First-principles data

- MnFeCo4Ga2 (space group R-3m), R-3m order with 50% unlike pairs: BEEF-vdW (remark: doubtful: it includes the strain energy of another functional's geometry) total energy with respect to the R-3m configuration with 100% unlike-atom pairs 43.27 meV per atom
- AlFe$_4$VSi$_2$ (space group R3m), R3m ordering, 50% unlike pairs: RPA@r2SCAN total energy with respect to the R-3m configuration with 100% unlike-atom pairs 31.70 meV per atom
- AuPd$_2$Sr$_4$ (space group R-3m), R-3m ordering, 50% unlike pairs: PET-OMat-S (machine-learned potential) total energy with respect to the R-3m configuration with 100% unlike-atom pairs -4.545 meV per atom
- AlRu$_4$Nb$_2$Ti (space group R3m), R3m ordering, 25% unlike pairs: hybrid DFT (HSE06) (remark: doubtful: it includes the strain energy of another functional's geometry) total energy with respect to the R-3m configuration with 100% unlike-atom pairs 10.37 meV per atom